Computed values

Compound; Symmetry; Case; Functional; Total energy per atom referenced to zero strain [meV per atom]; Half-trace of the in-plane stress tensor (compression negative) [GPa]
tetragonal CaF2; P42/mnm, No. 136; biaxial ε∥ = +3.6%, (001) plane; PW91; 14.08; 3.757